First-principles data

Ir4LaSrGe4 (space group P4/mmm), arsenic atom occupying a germanium lattice site (site 1 of 2), 1 out of 16 by HSE12s -> DOS within ~0.4 eV of EF 0.298 states/eV per atom
Ba3Pt7Sn2 (space group C2/m), neutral Sn vacancy, 36-atom cell by r2SCAN -> DOS within ~0.4 eV of EF 0.412 states/eV per atom
Ni3Pd4Co7 (space group P3m1), platinum atom occupying a palladium lattice site (site 4 of 4), 25% Pt doping by HISS -> DOS within ~0.4 eV of EF 0.273 states/eV per atom, near-EF spin polarization -19.37 %, total spin moment ms of the cell 18.35 μ_B, largest atomic spin magnetic moment 2.386 μ_B
RuRhZnSn (space group F-43m), Ga substituting for Zn, 1 in 8 by PBEsol -> DOS within ~0.4 eV of EF 0.321 states/eV per atom